Relaxed structures from a DFT study of the reaction Al (adatom) + Ga (top layer) → Al (top layer) + Ga (adatom) (incorporation of an adatom) on clean GaSb(110)

They can include metastable forms and reference structures, such as a clean host or a free molecule. Learned potentials proposed many of the starting structures, and made any amorphous part.

A slab (AlGa30H12Sb30, net moment 1 μB), relaxed in r2SCAN+rVV10 with the first 24 atoms held:
73
Lattice="12.9505 0 0 0 12.2098 0 0 0 25" pbc="T T F"
H 2.158 3.586 6
H 6.475 3.586 6
H 10.792 3.586 6
H 2.158 9.691 6
H 6.475 9.691 6
H 10.792 9.691 6
H 0 0.906 6.123
H 4.317 0.906 6.123
H 8.634 0.906 6.123
H 0 7.011 6.123
H 4.317 7.011 6.123
H 8.634 7.011 6.123
Ga 0 0 7.404
Ga 4.317 0 7.404
Ga 8.634 0 7.404
Sb 2.158 4.579 7.404
Sb 6.475 4.579 7.404
Sb 10.792 4.579 7.404
Ga 0 6.105 7.404
Ga 4.317 6.105 7.404
Ga 8.634 6.105 7.404
Sb 2.158 10.684 7.404
Sb 6.475 10.684 7.404
Sb 10.792 10.684 7.404
Ga 2.15 2.967 9.518
Ga 6.483 2.968 9.518
Ga 10.792 2.979 9.521
Ga 2.157 9.076 9.517
Ga 6.477 9.076 9.517
Ga 10.792 9.08 9.522
Sb 8.641 1.446 9.575
Sb 12.943 1.446 9.575
Sb 4.317 1.453 9.57
Sb 4.317 7.549 9.572
Sb 8.636 7.55 9.578
Sb 12.948 7.55 9.578
Ga 4.317 5.941 11.647
Sb 2.139 4.452 11.718
Sb 6.495 4.453 11.718
Sb 10.792 4.468 11.721
Ga 8.637 6.007 11.706
Ga 12.947 6.006 11.706
Sb 2.154 10.607 11.691
Sb 6.479 10.607 11.692
Sb 10.792 10.584 11.715
Ga 4.317 12.139 11.708
Ga 8.641 12.131 11.715
Ga 12.942 12.13 11.714
Sb 4.317 1.514 13.842
Sb 4.316 7.492 13.776
Sb 0.013 1.452 13.878
Sb 8.621 1.452 13.879
Sb 0.006 7.552 13.857
Sb 8.627 7.552 13.858
Ga 2.187 9.067 13.854
Ga 6.445 9.067 13.855
Ga 10.792 9.079 13.919
Ga 2.149 3.048 13.998
Ga 6.486 3.048 13.998
Ga 10.792 2.985 13.954
Ga 8.677 11.602 15.516
Ga 12.907 11.604 15.517
Ga 4.316 11.719 15.5
Ga 0.007 5.562 15.565
Ga 8.626 5.562 15.565
Al 4.316 5.835 15.912
Sb 2.22 10.34 16.231
Sb 6.411 10.34 16.231
Sb 2.162 4.304 16.336
Sb 6.471 4.305 16.336
Sb 10.792 4.279 16.291
Sb 10.793 10.282 16.315
Ga 4.318 8.296 16.815

A slab (AlGa30H12Sb30, net moment 1 μB), relaxed in r2SCAN+rVV10 with the first 24 atoms held:
73
Lattice="12.9505 0 0 0 12.2098 0 0 0 25" pbc="T T F"
H 2.158 3.586 6
H 6.475 3.586 6
H 10.792 3.586 6
H 2.158 9.691 6
H 6.475 9.691 6
H 10.792 9.691 6
H 0 0.906 6.123
H 4.317 0.906 6.123
H 8.634 0.906 6.123
H 0 7.011 6.123
H 4.317 7.011 6.123
H 8.634 7.011 6.123
Ga 0 0 7.404
Ga 4.317 0 7.404
Ga 8.634 0 7.404
Sb 2.158 4.579 7.404
Sb 6.475 4.579 7.404
Sb 10.792 4.579 7.404
Ga 0 6.105 7.404
Ga 4.317 6.105 7.404
Ga 8.634 6.105 7.404
Sb 2.158 10.684 7.404
Sb 6.475 10.684 7.404
Sb 10.792 10.684 7.404
Ga 2.158 2.971 9.517
Ga 6.475 2.972 9.517
Ga 10.792 2.974 9.522
Ga 2.151 9.073 9.517
Ga 6.482 9.073 9.517
Ga 10.792 9.083 9.52
Sb 4.317 1.443 9.575
Sb 8.635 1.445 9.578
Sb 12.949 1.445 9.578
Sb 4.317 7.559 9.57
Sb 8.64 7.551 9.575
Sb 12.943 7.551 9.575
Sb 2.156 4.503 11.69
Sb 6.477 4.503 11.691
Sb 10.792 4.481 11.715
Ga 4.317 6.04 11.71
Ga 8.639 6.025 11.713
Ga 12.944 6.025 11.713
Sb 2.14 10.56 11.716
Sb 6.493 10.56 11.716
Sb 10.792 10.569 11.72
Ga 4.317 12.05 11.656
Ga 8.638 12.11 11.705
Ga 12.946 12.11 11.705
Sb 4.317 1.386 13.787
Sb 0.007 1.448 13.852
Sb 8.626 1.448 13.852
Ga 2.19 2.961 13.852
Ga 6.442 2.961 13.854
Ga 10.792 2.974 13.918
Sb 0.014 7.558 13.878
Sb 4.317 7.613 13.857
Sb 8.619 7.557 13.879
Ga 10.792 9.088 13.953
Ga 2.151 9.155 13.992
Ga 6.482 9.155 13.992
Ga 8.68 5.499 15.513
Ga 12.904 5.501 15.514
Al 4.317 5.575 15.508
Ga 0.007 11.668 15.559
Ga 8.625 11.669 15.559
Ga 4.316 11.946 15.931
Sb 2.192 4.216 16.24
Sb 6.441 4.216 16.241
Sb 10.792 4.181 16.314
Sb 2.173 10.422 16.326
Sb 6.46 10.423 16.327
Sb 10.792 10.381 16.288
Ga 4.317 2.145 16.842

A slab (AlGa30H12Sb30, net moment 1 μB), relaxed in r2SCAN+rVV10 with the first 24 atoms held:
73
Lattice="12.9505 0 0 0 12.2098 0 0 0 25" pbc="T T F"
H 2.158 3.586 6
H 6.475 3.586 6
H 10.792 3.586 6
H 2.158 9.691 6
H 6.475 9.691 6
H 10.792 9.691 6
H 0 0.906 6.123
H 4.317 0.906 6.123
H 8.634 0.906 6.123
H 0 7.011 6.123
H 4.317 7.011 6.123
H 8.634 7.011 6.123
Ga 0 0 7.404
Ga 4.317 0 7.404
Ga 8.634 0 7.404
Sb 2.158 4.579 7.404
Sb 6.475 4.579 7.404
Sb 10.792 4.579 7.404
Ga 0 6.105 7.404
Ga 4.317 6.105 7.404
Ga 8.634 6.105 7.404
Sb 2.158 10.684 7.404
Sb 6.475 10.684 7.404
Sb 10.792 10.684 7.404
Ga 2.165 2.969 9.518
Ga 6.475 2.979 9.521
Ga 10.784 2.969 9.518
Ga 2.158 9.075 9.516
Ga 6.475 9.079 9.521
Ga 10.792 9.075 9.516
Sb 4.324 1.447 9.574
Sb 8.627 1.447 9.574
Sb 0 1.454 9.569
Sb 0 7.547 9.575
Sb 8.632 7.549 9.579
Sb 4.318 7.55 9.578
Sb 2.177 4.454 11.719
Sb 6.474 4.466 11.722
Sb 10.774 4.454 11.718
Ga 0.001 5.944 11.657
Ga 4.32 6.008 11.706
Ga 8.63 6.006 11.708
Sb 2.16 10.608 11.686
Sb 6.476 10.587 11.712
Sb 10.789 10.605 11.689
Ga 4.323 12.13 11.713
Ga 8.629 12.13 11.712
Ga 12.949 12.14 11.707
Sb 0 1.511 13.844
Sb 0 7.488 13.789
Ga 2.122 9.068 13.846
Ga 10.825 9.064 13.85
Sb 4.302 1.452 13.878
Sb 8.646 1.453 13.876
Sb 4.308 7.558 13.857
Sb 8.64 7.552 13.858
Ga 6.477 9.081 13.914
Ga 6.473 2.984 13.957
Ga 10.784 3.049 13.996
Ga 2.167 3.051 14.002
Ga 4.358 11.605 15.514
Ga 8.592 11.606 15.512
Ga 0 11.708 15.494
Al 4.309 5.549 15.566
Ga 8.643 5.561 15.567
Ga 12.948 5.845 15.94
Sb 2.103 10.336 16.223
Sb 10.847 10.337 16.225
Sb 2.13 4.308 16.341
Sb 6.489 4.261 16.301
Sb 10.808 4.318 16.33
Sb 6.475 10.286 16.31
Ga -0.001 8.255 16.844

A slab (AlGa30H12Sb30, net moment 1 μB), relaxed in r2SCAN+rVV10 with the first 24 atoms held:
73
Lattice="12.9505 0 0 0 12.2098 0 0 0 25" pbc="T T F"
H 2.158 3.586 6
H 6.475 3.586 6
H 10.792 3.586 6
H 2.158 9.691 6
H 6.475 9.691 6
H 10.792 9.691 6
H 0 0.906 6.123
H 4.317 0.906 6.123
H 8.634 0.906 6.123
H 0 7.011 6.123
H 4.317 7.011 6.123
H 8.634 7.011 6.123
Ga 0 0 7.404
Ga 4.317 0 7.404
Ga 8.634 0 7.404
Sb 2.158 4.579 7.404
Sb 6.475 4.579 7.404
Sb 10.792 4.579 7.404
Ga 0 6.105 7.404
Ga 4.317 6.105 7.404
Ga 8.634 6.105 7.404
Sb 2.158 10.684 7.404
Sb 6.475 10.684 7.404
Sb 10.792 10.684 7.404
Ga 2.159 2.965 9.508
Ga 6.482 2.978 9.527
Ga 10.785 2.976 9.526
Ga 2.158 9.072 9.507
Ga 6.483 9.076 9.518
Ga 10.784 9.075 9.517
Sb 8.634 1.44 9.585
Sb 4.325 1.451 9.569
Sb 12.942 1.451 9.569
Sb 8.633 7.543 9.578
Sb 4.321 7.554 9.575
Sb 12.946 7.554 9.576
Sb 2.159 4.469 11.688
Sb 6.478 4.472 11.73
Sb 10.787 4.472 11.728
Ga 4.319 5.998 11.693
Ga 8.632 6.01 11.714
Ga 12.948 5.992 11.692
Sb 2.158 10.625 11.66
Sb 6.488 10.572 11.716
Sb 10.781 10.568 11.716
Ga 4.346 12.118 11.693
Ga 8.636 12.133 11.739
Ga 12.92 12.117 11.691
Sb 4.335 1.458 13.837
Sb 12.929 1.459 13.831
Sb 0.022 7.538 13.835
Sb 4.299 7.54 13.839
Ga 2.16 9.122 13.829
Sb 8.633 1.492 13.892
Ga 2.157 2.964 13.875
Sb 8.634 7.552 13.867
Ga 6.465 9.084 13.936
Ga 10.805 9.081 13.939
Ga 6.467 3.047 13.998
Ga 10.798 3.048 13.995
Ga 4.365 11.66 15.504
Ga 8.633 11.665 15.531
Ga 12.899 11.665 15.501
Ga 8.64 5.582 15.596
Ga 0.073 5.714 15.764
Al 4.249 5.708 15.775
Sb 2.153 4.118 16.235
Sb 2.154 10.4 16.201
Sb 10.835 4.342 16.342
Sb 6.485 10.351 16.294
Sb 10.782 10.353 16.294
Sb 6.458 4.322 16.35
Ga 2.124 7.28 16.772

A slab (AlGa30H12Sb30, net moment 1 μB), relaxed in r2SCAN+rVV10 with the first 24 atoms held:
73
Lattice="12.9505 0 0 0 12.2098 0 0 0 25" pbc="T T F"
H 2.158 3.586 6
H 6.475 3.586 6
H 10.792 3.586 6
H 2.158 9.691 6
H 6.475 9.691 6
H 10.792 9.691 6
H 0 0.906 6.123
H 4.317 0.906 6.123
H 8.634 0.906 6.123
H 0 7.011 6.123
H 4.317 7.011 6.123
H 8.634 7.011 6.123
Ga 0 0 7.404
Ga 4.317 0 7.404
Ga 8.634 0 7.404
Sb 2.158 4.579 7.404
Sb 6.475 4.579 7.404
Sb 10.792 4.579 7.404
Ga 0 6.105 7.404
Ga 4.317 6.105 7.404
Ga 8.634 6.105 7.404
Sb 2.158 10.684 7.404
Sb 6.475 10.684 7.404
Sb 10.792 10.684 7.404
Ga 2.151 2.972 9.519
Ga 6.475 2.968 9.509
Ga 10.8 2.971 9.518
Ga 2.151 9.081 9.527
Ga 6.475 9.069 9.507
Ga 10.799 9.082 9.527
Sb 0 1.439 9.577
Sb 4.313 1.449 9.575
Sb 8.638 1.449 9.575
Sb 0 7.543 9.587
Sb 4.308 7.556 9.569
Sb 8.642 7.555 9.57
Sb 2.149 4.464 11.719
Sb 6.474 4.518 11.665
Sb 10.804 4.463 11.718
Ga 0 6.026 11.742
Ga 4.287 6.015 11.695
Ga 8.664 6.011 11.694
Sb 2.152 10.579 11.727
Sb 6.476 10.579 11.681
Sb 10.796 10.577 11.729
Ga 4.312 12.101 11.693
Ga 8.638 12.102 11.694
Ga 12.949 12.117 11.713
Sb 4.338 1.426 13.844
Sb 8.611 1.427 13.844
Ga 6.474 3.008 13.833
Sb 4.298 7.568 13.839
Sb 8.652 7.568 13.833
Sb 0.001 1.449 13.865
Ga 2.176 2.975 13.944
Ga 10.776 2.972 13.94
Sb 0.001 7.599 13.894
Ga 6.475 9.079 13.865
Ga 2.166 9.158 13.994
Ga 10.785 9.155 13.998
Al 4.269 5.542 15.508
Ga -0.001 5.562 15.534
Ga 8.688 5.562 15.503
Ga 0.002 11.689 15.596
Ga 4.4 11.819 15.778
Ga 8.556 11.821 15.782
Sb 6.492 4.286 16.209
Sb 6.477 10.216 16.228
Sb 2.133 4.235 16.307
Sb 10.802 4.251 16.294
Sb 2.199 10.445 16.34
Sb 10.755 10.446 16.343
Ga 6.482 1.173 16.806

A slab (AlGa30H12Sb30, net moment 1 μB), relaxed in r2SCAN+rVV10 with the first 24 atoms held:
73
Lattice="12.9505 0 0 0 12.2098 0 0 0 25" pbc="T T F"
H 2.158 3.586 6
H 6.475 3.586 6
H 10.792 3.586 6
H 2.158 9.691 6
H 6.475 9.691 6
H 10.792 9.691 6
H 0 0.906 6.123
H 4.317 0.906 6.123
H 8.634 0.906 6.123
H 0 7.011 6.123
H 4.317 7.011 6.123
H 8.634 7.011 6.123
Ga 0 0 7.404
Ga 4.317 0 7.404
Ga 8.634 0 7.404
Sb 2.158 4.579 7.404
Sb 6.475 4.579 7.404
Sb 10.792 4.579 7.404
Ga 0 6.105 7.404
Ga 4.317 6.105 7.404
Ga 8.634 6.105 7.404
Sb 2.158 10.684 7.404
Sb 6.475 10.684 7.404
Sb 10.792 10.684 7.404
Ga 2.158 2.973 9.521
Ga 6.476 2.973 9.52
Ga 10.792 2.976 9.52
Ga 2.157 9.075 9.517
Ga 6.476 9.075 9.517
Ga 10.792 9.073 9.517
Sb 4.317 1.447 9.576
Sb 8.637 1.45 9.573
Sb 12.947 1.45 9.573
Sb 0 7.547 9.579
Sb 8.633 7.547 9.58
Sb 4.317 7.553 9.566
Sb 2.162 4.479 11.71
Sb 6.471 4.479 11.71
Sb 10.792 4.475 11.716
Ga 0 6.007 11.713
Ga 4.317 6.017 11.691
Ga 8.633 6.007 11.713
Sb 2.148 10.591 11.699
Sb 6.486 10.591 11.699
Sb 10.792 10.571 11.71
Ga 4.317 12.111 11.702
Ga 8.644 12.119 11.699
Ga 12.94 12.119 11.699
Sb 4.317 7.597 13.794
Sb 4.317 1.443 13.858
Sb 0.002 1.454 13.851
Sb 8.631 1.454 13.851
Ga 2.17 2.989 13.922
Ga 6.463 2.989 13.922
Ga 10.792 2.992 13.937
Sb 0.009 7.559 13.864
Sb 8.625 7.559 13.864
Ga 2.159 9.121 13.919
Ga 6.475 9.122 13.919
Ga 10.792 9.094 13.938
Ga 0.001 11.661 15.53
Ga 4.317 11.654 15.543
Ga 8.633 11.661 15.53
Ga 8.643 5.582 15.587
Ga 12.941 5.582 15.586
Al 4.317 5.86 15.739
Sb 2.182 4.277 16.247
Sb 6.451 4.276 16.247
Sb 10.792 4.254 16.303
Sb 2.156 10.361 16.288
Sb 6.478 10.361 16.288
Sb 10.792 10.372 16.287
Ga 4.318 5.149 18.3

A slab (AlGa30H12Sb30, net moment 1 μB), relaxed in r2SCAN+rVV10 with the first 24 atoms held:
73
Lattice="12.9505 0 0 0 12.2098 0 0 0 25" pbc="T T F"
H 2.158 3.586 6
H 6.475 3.586 6
H 10.792 3.586 6
H 2.158 9.691 6
H 6.475 9.691 6
H 10.792 9.691 6
H 0 0.906 6.123
H 4.317 0.906 6.123
H 8.634 0.906 6.123
H 0 7.011 6.123
H 4.317 7.011 6.123
H 8.634 7.011 6.123
Ga 0 0 7.404
Ga 4.317 0 7.404
Ga 8.634 0 7.404
Sb 2.158 4.579 7.404
Sb 6.475 4.579 7.404
Sb 10.792 4.579 7.404
Ga 0 6.105 7.404
Ga 4.317 6.105 7.404
Ga 8.634 6.105 7.404
Sb 2.158 10.684 7.404
Sb 6.475 10.684 7.404
Sb 10.792 10.684 7.404
Ga 2.157 2.973 9.518
Ga 6.477 2.973 9.518
Ga 10.792 2.972 9.519
Ga 2.156 9.075 9.517
Ga 6.477 9.075 9.517
Ga 10.792 9.079 9.519
Sb -0.001 1.445 9.578
Sb 8.634 1.445 9.578
Sb 4.317 1.451 9.566
Sb 4.317 7.552 9.576
Sb 8.637 7.551 9.575
Sb 12.947 7.551 9.575
Sb 2.152 4.483 11.705
Sb 6.482 4.483 11.705
Sb 10.792 4.47 11.713
Ga 4.317 6.01 11.705
Ga 8.64 6.013 11.706
Ga 12.944 6.013 11.705
Sb 2.158 10.586 11.701
Sb 6.476 10.586 11.701
Sb 10.792 10.579 11.715
Ga 4.317 12.113 11.682
Ga 8.637 12.115 11.711
Ga 12.947 12.115 11.711
Sb 4.317 1.476 13.792
Sb 0.009 1.456 13.861
Sb 8.625 1.456 13.862
Ga 2.165 3.011 13.929
Ga 6.469 3.011 13.929
Ga 10.792 2.992 13.942
Sb 0.006 7.563 13.856
Sb 4.317 7.556 13.862
Sb 8.628 7.563 13.857
Ga 2.17 9.105 13.912
Ga 6.463 9.105 13.913
Ga 10.792 9.096 13.935
Al 4.317 5.539 15.55
Ga 0.001 5.559 15.536
Ga 8.633 5.558 15.536
Ga 8.648 11.687 15.579
Ga 12.937 11.687 15.579
Ga 4.317 12.005 15.755
Sb 2.182 10.391 16.237
Sb 6.452 10.391 16.237
Sb 2.143 4.246 16.301
Sb 6.491 4.246 16.301
Sb 10.792 4.273 16.29
Sb 10.792 10.355 16.302
Ga 4.317 11.253 18.243
